First-principles data

hafnium(IV) oxide (Pca2₁), (Ti_Hf + Si_Hf) complex, charge -3, spin 3/2, about C1 symmetry, nucleus: O with 1 Si at 1.70 Å and 2 Hf at 2.09 to 2.23 Å, 3.18 Å from the atom with the most spin
functional: HSE06
remark: a state with opposed spins is lower; the ground state is unsure; the electron may be partly the host's own; the sign means little, as η is near 1
electric quadrupole interaction constant eQV_zz/h of O-17: 3.63 MHz
nuclear quadrupole coupling asymmetry η: 0.98

decomposition of surface-bound H₂O to surface-bound OH and H on Mo(110) with 1.7 coadsorbed C₆H₆ per nm², in-plane cell area 1.75 nm²
functional: harmonic transition-state theory on RPBE//rev-vdW-DF2
log10 of the forward rate constant in s⁻¹ at 200 °C: 8.0
log10 of the forward rate constant in s⁻¹ at 300 °C: 8.8
log10 of the forward rate constant in s⁻¹ at 400 °C: 9.3
log10 of the reverse reaction rate per site in s⁻¹ at unit coverages and 300 °C: -0.3